Compound & Space group & Case & Method & Remark & Result \\
\hline
gas-phase dissociative ionization e⁻ + InMe3(NHMe2) → InMe3 + HNMe2⁺ + 2 e⁻ & - & - & r²SCAN-D4//ωB97X-D3(BJ) & not checked against measurements & thermochemical threshold energy at 0 K 8.74 eV \\
dissociation of adsorbed HCOO into adsorbed CO2 and H on F-precovered Rh(111) (11.9 F atoms per nm²) & - & 1.01 nm² cell & optB88-vdW//rev-vdW-DF2 & not checked against measurements & reaction energy (each species adsorbed separately) -0.45 eV \\
substitutional F on the O site in amorphous Ga-Zn-O (Ga:Zn = 1:5) & - & at an O site originally bonded to Ga at 1.84 Å, Zn at 1.96 Å, Zn at 2.06 Å, Zn at 2.15 Å, Fermi level at the conduction band minimum, against ½F2 and ½O2 & HSE06 (relaxed in HSE06) & a learned potential made the glass; not checked against measurements; one site in one model; the ion has left its site, so it's more like an interstitial near a neutral vacancy & formation energy (charge -1) -0.10 eV \\
HF2⁻-mediated Si–O bond scission in the SiO2 model cluster SiF3-OSi(OH)F2 in water & - & 3 further explicit waters, etchant at 1 mol/L, associative path & r²SCAN-D4/SMD//B3LYP-D4 & this method missed its lab check & Gibbs energy of the reactant complex relative to the separated reactants (25 °C) -0.1 kJ/mol; Gibbs energy of the first transition state relative to the separated reactants (Si-F forms and 2 H transfers, 25 °C) -2.2 kJ/mol; Gibbs energy of the first intermediate relative to the separated reactants (adduct, 25 °C) -46.6 kJ/mol; Gibbs energy of the second transition state relative to the separated reactants (Si-F forms and H transfer, 25 °C) -26.8 kJ/mol; Gibbs energy of the second intermediate relative to the separated reactants (adduct, 25 °C) -54.5 kJ/mol; Gibbs energy of the third transition state relative to the separated reactants (Si-O breaks and H transfer, 25 °C) -51.6 kJ/mol \\
methylated a-SiO2 (SiOCH model) with 2.8 Si-CH3 and 1.4 OH per nm² & - & reaction O-H* + CoCp2 → O-Co(C5H5)* + CpH (CoCp2 = bis(cyclopentadienyl)cobalt) at a full inhibitor layer of bis(dimethylamino)dimethylsilane (bound by SiMe2(NMe2)2 + H* → SiC4H12N* + C2H7N; 0.7 per nm²), 1.45 nm² cell, gas at 10 Pa & transition-state theory on r²SCAN+rVV10 & not checked against measurements; from a constrained structure, not a true saddle; one patch of a glass that a learned potential made; the slab may have a lower form; with estimated vibrations & log10 of the net rate per site in s⁻¹, ignoring competing reactions (150 °C) -14.5; log10 of the net rate per site in s⁻¹, ignoring competing reactions (250 °C) -11.8; log10 of the net rate per site in s⁻¹, ignoring competing reactions (350 °C) -9.9 \\
gaseous HfCpCl & - & name: chloro(cyclopentadienyl)hafnium & CCSD(T)//ωB97X-D3(BJ) & not checked against measurements & anion vertical detachment energy 0.82 eV \\
scission of surface-bound CH3CO into surface-bound CH3 and CO on Ru(0001) predosed with O to 13.8 atoms/nm² & - & 1.02 nm² cell & harmonic transition-state theory on RPBE//rev-vdW-DF2 & the layer rearranges into a higher form than its reference, and a lower one may exist & log10 of the forward rate constant in s⁻¹ (200 °C) -1.1; log10 of the forward rate constant in s⁻¹ (300 °C) 1.3; log10 of the forward rate constant in s⁻¹ (400 °C) 2.9; log10 of the backward rate constant in s⁻¹ (300 °C, per site at unit coverages) 7.7 \\
a-InGaZnO (In:Ga:Zn = 3:1:2) & - & O atom (neighbours Ga at 1.86 Å (which has 4 O), Zn at 2.06 Å (4 O), In at 2.12 Å (3 O), In at 2.38 Å (6 O); 4.01 Å from the defect) at an O vacancy holding one H (charge 0; as H on metal; the missing O was bonded to 3 In; nearest metals In at 2.0 Å, In at 2.2 Å, In at 2.4 Å, Zn at 3.4 Å and Zn at 3.5 Å) & r2SCAN & a learned potential made the glass; it may ionize in a larger cell; this form is never the stable one in HSE06 & net s spin on the atom (in its PAW sphere) 0.012 electrons; net p spin on the atom (in its PAW sphere) 0.051 electrons \\
gaseous MoHCl3 & - & - & ωB97X-D3(BJ) & - & dipole moment 0.32 D \\
single O vacancy near where Al2O3 meets the As-terminated (001) face of GaAs & - & 1.8 Å into the amorphous Al2O3 from interface 1, the upper As-terminated (001) face of GaAs against Al2O3, total charge +1, reaction: H in the O vacancy → the vacancy + H on a nearby anion & HSE06 & one path at one site in one model; not checked against measurements & forward barrier 1.98 eV; reverse barrier 0.97 eV; reaction energy (final less initial state) 1.02 eV \\
low-density a-InGaZnO4 model with ρ = 4.75 g·cm⁻³ & - & H atom (of a hydroxyl; nearest O at 0.973 and 2.42 Å; its O has Zn at 2.21 Å (which has 4 O), In at 2.26 Å (6 O), In at 2.43 Å (6 O)) at interstitial H (charge +1; as a hydroxyl; nearest metals Zn at 2.6 Å, In at 2.6 Å, In at 2.7 Å, Ga at 3.3 Å and Ga at 3.6 Å) & LAK on r²SCAN geometries & such values missed their lab check, which had only other elements; a learned potential made the glass; includes a lasting rearrangement of the glass & quadrupole coupling C_Q of ²H 0.283 MHz; field-gradient asymmetry η 0.02 \\
gaseous NbCl4(NHMe)⁻ & - & doublet, anion of: tetrachloro(methylamido)niobium & ωB97X-D3(BJ) & - & shortest Nb-Cl distance (center to ligand) 2.355 Å; longest Nb-Cl distance (center to ligand) 2.435 Å; Nb-N distance 1.941 Å; smallest Cl-Nb-Cl angle 90 degrees; largest Cl-Nb-Cl angle 179 degrees; smallest Cl-Nb-N angle 86 degrees \\
InP & F-43m & in tension along [100], other stresses relaxed & r2SCAN & - & strain energy (at 1% tensile strain) 0.5 meV/atom; strain energy (at 2.5% tensile strain) 3.1 meV/atom; strain energy (at 5% tensile strain) 12.7 meV/atom; strain energy (at 7.5% tensile strain) 29.1 meV/atom; strain energy (at 10% tensile strain) 52.5 meV/atom; strain energy (at 12.5% tensile strain) 83.0 meV/atom \\
β-Si3N4(0001) with 6.0 NH2/nm² and 6.0 NH/nm² & - & band of the antisymmetric N-H stretch of weakly hydrogen-bonded NH2 bonded to Si (the lower in wavenumber of 2 such; one mode per cell) at the reacting site after the step Mo(CO)6 → Mo(CO)5* + CO, 1.5 nm² cell & PBEsol & the product may have lower forms & mean length of the stretching bonds 1.023 Å \\
Ta(110) with 0.8×10¹⁴ Cl/cm² on its terrace & - & etch step *TaCl3 + *Cl → TaCl4(g) (the Ta is an adatom, and takes Cl from the terrace), 1.23 nm² cell & RPBE//r²SCAN+rVV10 & not checked against measurements; its electronic state is in doubt & reaction energy (to the adsorbed products, before desorption) 0.60 eV \\
sapphire (Al2O3) & - & substitutional rhodium on the aluminum site, net spin 1 μB at charge +1 and 0 μB at charge 0 & r2SCAN & such barriers missed their lab check, and real ones can be far lower & Marcus capture barrier (hole capture at charge 0) 0.01 eV \\
gas-phase reaction P(NMe2)3 + HF → PF(NMe2)2 + HNMe2 & - & - & CCSD(T)//PBE0-D3(BJ) & not checked against measurements & reaction enthalpy at 298 K -44.7 kJ/mol \\
gaseous SiH2(NMe3) & - & name: dihydrido(trimethylamine)silicon & ωB97X-D3(BJ) & - & Si-H distance (center to ligand) 1.528 Å; Si-N distance 2.017 Å; H-Si-H angle 95 degrees; H-Si-N angle 90 degrees \\
CuAl2 & I4/mcm & atomic site-swapping disorder, long-range order parameter -0.01, where 1 is ordered and 0 random, atoms at rest, averaged over directions & PBEsol + Kubo-Greenwood & not checked against measurements; the lattice partly rebuilt itself on relaxing; a cell changed shape, which a film might not allow & residual resistivity 43.2 μΩ cm \\
gas-phase adduct of RhCl(CO) with CH3OH preceding oxidative addition to form RhH(CH3O)Cl(CO) & - & triplet & ωB97X-D3(BJ) & - & entropy at 298 K and 1 bar relative to the separated reactants -126.5 J/(mol K); total Hirshfeld charge on the first reactant's atoms -0.09 e; net spin population on the first reactant's atoms 1.92 \\
gaseous GeBr & - & name: bromogermylidyne radical & ωB97M-V without VV10//ωB97X-D3(BJ) & not checked against measurements & mean static electronic polarizability 8.77 Å³ \\
Sc monovacancy on the mixed Al–Sc termination of L1_2-type Al3Sc(100) & - & ideal cut, lowest-energy termination & RPBE & the same calculation in r2SCAN missed its lab check on pure metals' adatoms & migration barrier 2.17 eV; activation energy of diffusion, formation plus migration (stoichiometric crystal at 300 °C) 2.65 eV \\
gaseous NO & - & 10 Pa in 100 Pa of N2 & unimolecular rate theory on r²SCAN-D4//PBE0-D3(BJ) & the same calculation in ωB97M-V missed its lab check on main-group rates & log10 of an upper bound on the total one-step unimolecular decomposition rate in s⁻¹ (100 °C) -80.2; log10 of an upper bound on the total one-step unimolecular decomposition rate in s⁻¹ (200 °C) -61.8; log10 of an upper bound on the total one-step unimolecular decomposition rate in s⁻¹ (300 °C) -49.8; log10 of an upper bound on the total one-step unimolecular decomposition rate in s⁻¹ (400 °C) -41.4 \\
HfO2 (polar orthorhombic Pca2₁) doped with Ca on 3.12% of the cation sublattice and charge-balanced by vacancies on 1.56% of O sites & - & clamped to the polar phase's (001) plane at +3% biaxial strain, in its own lowest orientation, one quasi-random Hf31CaO63 cell & r²SCAN+rVV10 & - & mean Bader charge of Ca 1.59 e; mean Bader charge of Hf 2.73 e; mean Bader charge of O -1.37 e \\
free-standing (011) slab of monoclinic (P21/c) HfO2 with 16 cation layers & - & bare & one-shot HSE06 on r²SCAN+rVV10 orbitals and geometries & not checked against measurements & surface energy (mean of both faces) 1.62 J/m²; energy relative to the bulk monoclinic (P21/c) phase 235.0 meV per cation \\
the gas-phase dissociative ionization e⁻ + GaMe2(OiPr) → GaMe2 + OiPr⁺ (rearranged) + 2 e⁻ & - & - & ωB97M-V//ωB97X-D3(BJ) & not checked against measurements & thermochemical threshold energy at 0 K 9.67 eV \\
isolated neutral Rb–La atom pair & - & lowest electronic state found, head-on collision, by centre-of-mass energy & scalar-relativistic r²SCAN & not checked against measurements & distance of closest approach (at 300 eV) 0.965 Å; distance of closest approach (at 1000 eV) 0.699 Å; distance of closest approach (at 3000 eV) 0.4951 Å \\
fcc Cu(110) with an ordered adlayer of one H atom per primitive surface cell & - & primitive surface cell & LAK + Boltzmann transport & the same calculation in r2SCAN missed its lab check; the layer's order was imposed; the layer has no moiré or disorder to scatter from & diffuseness 1 - p of electron scattering (share of drift momentum lost, 0 if specular) 0.539; added resistivity times thickness per surface of a thick film (averaged over current directions) 7.10 μΩ cm nm; added resistivity times thickness per surface of a thick film (current along [1-10]) 4.97 μΩ cm nm; added resistivity times thickness per surface of a thick film (current along [001]) 9.23 μΩ cm nm \\
aqueous-phase reaction between H3PO4 and GeH(OH)(GeH3)2 giving P(O)(OH)2(OGeH(GeH3)2) and H2O & - & undissociated molecules at 1 mol/L in pure water, no explicit solvent & LC-ωPBE-D3(BJ)/SMD//B3LYP-D4 & checked against only a few measurements & Gibbs energy of reaction at 25 °C -17.8 kJ/mol \\
surface reaction CH2N(a) → CH2(a) + N(a) on the Si termination of HfSi(210) (unit cell axes b < c < a) & - & - & harmonic transition-state theory on rev-vdW-DF2 & this method missed its lab check on barriers & log10 of the forward rate constant in s⁻¹ (200 °C) -3.2; log10 of the forward rate constant in s⁻¹ (300 °C) -0.2; log10 of the forward rate constant in s⁻¹ (400 °C) 1.8; log10 of the backward rate constant in s⁻¹ (300 °C, per site at unit coverages) -5.2 \\
polar orthorhombic (Pca21) HfO2 with Al on 3.12% of the cation sites and Nb on 3.12% of the cation sites & - & stress-free, one quasi-random Hf30AlNbO64 cell, uniform polarization reversal with the polar and spacer layers swapping roles & r2SCAN & the same calculation in r2SCAN+rVV10 missed its lab check; real films switch at far lower fields & intrinsic coercive field from the path's steepest slope (forward) 16.6 MV/cm; intrinsic coercive field from the path's steepest slope (backward) 16.3 MV/cm \\
CH on S's site in free-standing monolayer 1T-HfS2 & - & - & HSE06 & depends on the cell's size; not checked against measurements & formation energy when neutral (from graphite, H2 gas and α-S) 4.14 eV \\